Calculated properties

Formula	Symmetry	Functional	Result
HgGaAlS4	I-4	r2SCAN	valence-band hole effective mass within the ab plane 1.7 m_0; hole mass parallel to the c-axis 1.7 m_0
HfO₇Si₂Tl₂	P2₁/m, #11	r²SCAN shifted to the HSE06 gap	direct absorption edge (α = 1 μm⁻¹) 5.03 eV; calculated onset energy in excess of the band gap Eg 0.04 eV; direct absorption edge (α = 10 μm⁻¹) 5.22 eV; optical absorption coefficient for vertical transitions at a wavelength of 589 nm 0.00 per μm; η_max of an ideal 0.5 μm thick solar cell (direct transitions only) 0.0 %
ordered CuGaTe₁.₅Se₀.₅	C2, #5	r²SCAN+rVV10	VB1–VB2 splitting 0.01 eV
MoAgZn2	P4/mmm	r2SCAN	volume-normalized absorption cross section of a small nanosphere in water (400–700 nm) 13 μm²/μm³; volume-normalized absorption cross section of a small nanosphere in water (700–1350 nm) 5.0 μm²/μm³
Ba2Tb2Mn4O11	Ibam	r²SCAN+U	Bader partial charge averaged over Ba sites 1.56 e; Bader partial charge averaged over Tb sites 2.20 e; Bader partial charge averaged over Mn sites 1.77 e; Bader partial charge averaged over O sites -1.33 e
K2CaCdP2	Ibam	r²SCAN+rVV10	E_above_hull 0.0 meV per atom; cohesion energy 2.82 eV atom⁻¹; mass per unit volume 2.91 g/cm3
AgCdCl₃	C2/m, #12	r²SCAN+rVV10	VB1–VB2 splitting 0.00 eV
NaRb₃Se₈U₃	C2/m, #12	r²SCAN+rVV10	effective mass of electrons along the crystallographic a axis 1.6 m_0; electron effective mass along the b axis 4.0 m_0
GaLaNi₂Sn	P4/nmm, #129	r2SCAN	reflectance at 450 nm 43 %; reflectance at 550 nm 43 %; reflectance at 633 nm 54 %; reflectance at 650 nm 55 %
La2YBi3	I4/mmm	r²SCAN+rVV10	imaginary part of the interband dielectric function at 0.5 eV 2.3; imaginary part of the interband dielectric function at 0.75 eV 8.4; imaginary part of the interband dielectric function at 1 eV 12; imaginary part of the interband dielectric function at 1.25 eV 14; imaginary part of the interband dielectric function at 1.5 eV 12; imaginary part of the interband dielectric function at 2 eV 11
Ra2OCl2	Ibam	HSE06	calculated band gap 4.26 eV
Al₄Ca₂InZn₃	P4̄m2, #115	r2SCAN	volume-normalized absorption cross section of a small nanosphere in water (400–700 nm) 10 μm²/μm³; volume-normalized absorption cross section of a small nanosphere in water (700–1350 nm) 5.4 μm²/μm³